DFT results

r2SCAN+rVV10 predicts that the thallium molybdenum chloride TlMo2Cl7 in #2 has a V/N of 23 Å³ per atom.
r2SCAN predicts that K5BiO4 in Cm has a total magnetic moment per atom of 0.0 Bohr magnetons per atom.
r2SCAN predicts that RbCdSb in P63/mmc has a r2SCAN high-frequency relative permittivity of 10.71.
r2SCAN+rVV10 predicts that EuSO4 in #88 has a crystal density of 5.50 g/cc, an energy above the lowest-energy combination of other phases of 26 meV atom⁻¹ and an E_coh of 5.20 eV atom⁻¹. Measurements on EuSO4 (BaSO4 type, Pnma) find a density of 5.38 g/cm³ (X-ray diffraction).
r2SCANh predicts that KLaF4 in P21/m has a formation energy of -4.0 eV atom⁻¹.
r2SCAN predicts that LiVNi4Ga4 in R-3m has a bulk elastic modulus of 148 GPa.
r2SCAN gives AlCrVO7 in P21 (element: Li) an average binding energy of interstitial Li of 3.35 eV atom⁻¹, an average lithium insertion voltage of 3.35 V, a volume increase of the Li-filled structure relative to the unfilled host of -3.1 %, a lithium atoms accommodated per host formula unit of 1 and an energy above competing phases after full Li insertion of 87 meV atom⁻¹.
PBE gives Li2ScCu2Al in Amm2 (no spin) a formation energy of -0.2 eV atom⁻¹.
r2SCAN predicts that the manganese titanium nitride MnTi3N4 in #166 has a site magnetic moment (max.) of 3.89 Bohr magnetons, a magnetisation μ0M of 0.00 T, a magnitude of the spin polarization at the Fermi level of 0.0 % and a FM stabilisation energy against the most favourable competing order of -32 meV per magnetic atom.
r2SCAN+rVV10 gives the rubidium potassium platinum carbide RbKPtC2 in #164 a V/N of 24 Å³ per atom.
r2SCAN+U gives the sodium chromium vanadium fluoride NaCrVF6 in #149 a site magnetic moment (max.) of 2.39 Bohr magnetons, a magnetisation μ0M of 0.00 T and a FM stabilisation energy against the most favourable competing order of -10.8 meV per magnetic atom.
r2SCAN predicts that Cs3ZnF5 in P-43m has a formation energy of -2.8 eV atom⁻¹.
r2SCAN gives the cesium titanium oxide CsTiO2 in #227 a site magnetic moment (max.) of 0.61 Bohr magnetons, a magnetisation μ0M of 0.14 T, a magnitude of the spin polarization at the Fermi level of 91 % and a FM stabilisation energy against the most favourable competing order of 45 meV per magnetic atom.
HSE06 predicts that the lithium beryllium oxide Li2BeO2 in #38 has a calculated electronic band gap of 4.5 eV.
r2SCANh predicts that the barium lutetium zinc oxide BaLu2ZnO5 in #71 has a total magnetic moment per atom of 0.0 Bohr magnetons per atom.
r2SCAN+rVV10 gives K2SnSiTe4 in I-42m a formation energy of -0.6 eV atom⁻¹.
r2SCAN+rVV10 gives Rb2SnOSe2 in #12 a V/N of 32 Å³ per atom.
r2SCAN+U gives the rubidium potassium manganese fluoride RbKMn2F6 in #225 a formation energy of -3.0 eV atom⁻¹.
r2SCAN+rVV10 predicts that Ag2BiTeI3 in Cm has a total magnetic moment per atom of 0.0 Bohr magnetons per atom.
r2SCAN predicts that Na3PSe2S2 in #18 has a total magnetic moment per atom of 0.0 Bohr magnetons per atom.
r2SCAN predicts that the yttrium gold germanide YAuGe in #186 has a formation energy of -0.8 eV atom⁻¹.
r2SCAN+rVV10 gives the potassium lithium scandium bromide K2LiScBr6 in #225 a crystal density of 3.45 g/cc and an E_coh of 3.57 eV atom⁻¹.
r2SCAN predicts that UB in R-3m has a crystal density of 13.85 g/cc, an energy above the lowest-energy combination of other phases of 123 meV atom⁻¹, an E_coh of 6.15 eV atom⁻¹ and a density of states at the Fermi energy of 0.79 per eV per atom.
r2SCAN+rVV10 gives the sodium indium sulfide Na5InS4 in #18 a crystal density of 2.48 g/cc, an energy above the lowest-energy combination of other phases of 37 meV atom⁻¹ and an E_coh of 3.25 eV atom⁻¹.